compound & case & functional & remark & energy of the initial state relative to the neutral dangling bond alone, H2 in the gas and a hole at the valence edge of 4H-SiC [eV] & energy of the transition state relative to the neutral dangling bond alone, H2 in the gas and a hole at the valence edge of 4H-SiC [eV] & energy of the final state relative to the neutral dangling bond alone, H2 in the gas and a hole at the valence edge of 4H-SiC [eV] \\
\hline
Si dangling bond (three C back-bonds) near the nitrided SiO2/4H-SiC(0001) and (000-1) interfaces & 0.7 Å into the 4H-SiC from interface 1, the Si face, (0001), of 4H-SiC against nitrided SiO2, total charge +1, reaction: Si-H + H on an anion → bare Si + H2 & HISS & one path at one site in one model; the same calculation in HSE06 missed its lab check & -3.16 & -1.87 & -2.00 \\